With HSE06, we obtain for cubic MgAgP [F4̄3m, No. 216] a computed bandgap energy of 0.79 eV.
Calculations on orthorhombic HfAg₇Au [Imm2, No. 44] with PBEsol yield a ΔE_f of 0.00 eV/atom.